First-principles data

DFT-r2SCAN run on CuTaSe₂ (space group P6₃mc) finished: density = 8.95 g/cm^3, energy above the lowest-energy combination of other phases = 111 meV atom⁻¹, E_coh = 4.82 eV per atom
optB86b-vdW run on Ba₄InO (space group Cmcm) finished: density = 5.23 g/cm^3, energy above the lowest-energy combination of other phases = 57 meV atom⁻¹, D(EF) = 0.40 per eV per atom
r²SCAN+rVV10 run on LiIrSe₂ (space group P-3m1) finished: density = 8.32 g/cm^3, energy above the lowest-energy combination of other phases = 19 meV atom⁻¹, E_coh = 4.40 eV per atom
r²SCAN+U run on TlPbCuSiO₄ (space group Pc) finished: density = 7.12 g/cm^3, energy above the lowest-energy combination of other phases = 32 meV atom⁻¹
r²SCAN+rVV10 run on NdSi₃O (space group P-3m1) finished: density = 4.17 g/cm^3, energy above the lowest-energy combination of other phases = 52 meV atom⁻¹
DFT-r2SCAN run on Ti₂TaRe₃ (space group Cmmm) finished: density = 15.01 g/cm^3, energy above the lowest-energy combination of other phases = 18 meV atom⁻¹, E_coh = 7.14 eV per atom, D(EF) = 0.50 per eV per atom
r²SCAN+rVV10 run on As₂Se₃ (space group C2/m) finished: density = 5.31 g/cm^3, energy above the lowest-energy combination of other phases = 14 meV atom⁻¹, E_coh = 2.97 eV per atom; vs expt.: As2Se3 (amorphous): density 4.56 g/cm³; As2Se3 (phase not stated): cohesive energy 2.93 eV per atom (heats of formation)
r²SCAN+rVV10 run on LiInSi (space group F-43m) finished: density = 4.15 g/cm^3, energy above the lowest-energy combination of other phases = 38 meV atom⁻¹, E_coh = 3.23 eV per atom
DFT-r2SCAN run on AgPd₂Al₅O₈(OH)₂ (space group P2/m) finished: density = 5.42 g/cm^3, energy above the lowest-energy combination of other phases = 32 meV atom⁻¹, E_coh = 5.41 eV per atom, D(EF) = 0.09 per eV per atom
DFT-r2SCAN run on Rb₃Ca₂VMo₂O₁₂ (space group C2/c) finished: density = 3.42 g/cm^3, energy above the lowest-energy combination of other phases = 29 meV atom⁻¹, E_coh = 5.41 eV per atom
DFT-r2SCAN run on BaHg₃Ti₄O₁₂ (space group Im-3) finished: density = 7.97 g/cm^3, E_coh = 5.22 eV per atom
DFT-r2SCAN run on ordered ZnSb₁.₅As₀.₅ (space group P4₁) finished: density = 5.42 g/cm^3, energy above the lowest-energy combination of other phases = 20 meV atom⁻¹, E_coh = 2.35 eV per atom
DFT-r2SCAN run on LiAgAl2S4 (space group I-4) finished: density = 3.00 g/cm^3, energy above the lowest-energy combination of other phases = 0 meV atom⁻¹, E_coh = 4.13 eV per atom
DFT-r2SCAN run on Li₅MgHf₁₈N₂₄ (space group P-3m1) finished: density = 11.26 g/cm^3, energy above the lowest-energy combination of other phases = 22 meV atom⁻¹, E_coh = 6.78 eV per atom, D(EF) = 0.12 per eV per atom
DFT-r2SCAN run on MoON (space group Pmmn) finished: density = 5.75 g/cm^3, energy above the lowest-energy combination of other phases = 362 meV atom⁻¹, E_coh = 5.33 eV per atom, D(EF) = 0.35 per eV per atom
DFT-r2SCAN run on NdCrOS2 (space group C2/m) finished: density = 5.44 g/cm^3, energy above the lowest-energy combination of other phases = -19 meV atom⁻¹